Simulation summary

formula, space group, functional, result
Ba-Ag-Zn compound BaAgZn, P6̄m2, r2SCAN, "electrons per atom (filled shells, Ba 5p) 6.0; band centre from the Fermi level (filled shells, Ba 5p) -14.09 eV; electrons per atom (filled shells, Ag 4d) 9.9; band centre from the Fermi level (filled shells, Ag 4d) -5.05 eV; electrons per atom (filled shells, Zn 3d) 10; band centre from the Fermi level (filled shells, Zn 3d) -7.49 eV"
GdZnAsO, P4/nmm, r2SCAN, "electrons per atom (filled shells, Gd 5d) 1.4; band centre from the valence band top (filled shells, Gd 5d) -4.44 eV; electrons per atom (filled shells, Gd 4f) 7.1; band centre from the valence band top (filled shells, Gd 4f) -4.90 eV; electrons per atom (filled shells, Zn 3d) 10; band centre from the valence band top (filled shells, Zn 3d) -7.51 eV"
Rb₂SiOSe₂, C2/m, r2SCAN+rVV10, "electrons per atom (filled shells, Rb 4p) 6.0; band centre from the valence band top (filled shells, Rb 4p) -10.24 eV; electrons per atom (filled shells, Si 3p) 1.5; band centre from the valence band top (filled shells, Si 3p) -5.00 eV; electrons per atom (filled shells, O 2p) 5.1; band centre from the valence band top (filled shells, O 2p) -4.37 eV"
Cr-Ir-Pd compound CrIr₂Pd, R3̄m, r2SCAN, "electrons per atom (filled shells, Cr 3d) 4.9; band centre from the Fermi level (filled shells, Cr 3d) -2.36 eV; electrons per atom (filled shells, Ir 5d) 7.9; band centre from the Fermi level (filled shells, Ir 5d) -3.40 eV; electrons per atom (filled shells, Pd 4d) 9.3; band centre from the Fermi level (filled shells, Pd 4d) -2.87 eV"
KCdGeP2, P-1, r2SCAN+rVV10, "electrons per atom (filled shells, K 3p) 6.0; band centre from the valence band top (filled shells, K 3p) -14.20 eV; electrons per atom (filled shells, Cd 4d) 10; band centre from the valence band top (filled shells, Cd 4d) -8.59 eV; electrons per atom (filled shells, Ge 4s) 1.3; band centre from the valence band top (filled shells, Ge 4s) -9.16 eV"
C₁₆H₁₄N₄NiO₆S₄, P1̄, r2SCAN+rVV10, "electrons per atom (filled shells, N 2p) 3.0; band centre from the valence band top (filled shells, N 2p) -6.02 eV; electrons per atom (filled shells, H 1s) 0.6; band centre from the valence band top (filled shells, H 1s) -7.31 eV; electrons per atom (filled shells, S 3p) 4.3; band centre from the valence band top (filled shells, S 3p) -2.95 eV"
titanium molybdenum carbide Ti₂MoC₂, C2/m, r2SCAN, "electrons per atom (filled shells, Ti 3d) 2.8; band centre from the Fermi level (filled shells, Ti 3d) -2.76 eV; electrons per atom (filled shells, Mo 4d) 5.1; band centre from the Fermi level (filled shells, Mo 4d) -2.81 eV; electrons per atom (filled shells, C 2p) 3.3; band centre from the Fermi level (filled shells, C 2p) -3.86 eV"
BaCu2As2, I4/mmm, r2SCAN, "electrons per atom (filled shells, Ba 5p) 6.0; band centre from the Fermi level (filled shells, Ba 5p) -13.52 eV; electrons per atom (filled shells, Cu 3d) 9.7; band centre from the Fermi level (filled shells, Cu 3d) -3.14 eV; electrons per atom (filled shells, As 4s) 1.8; band centre from the Fermi level (filled shells, As 4s) -10.97 eV"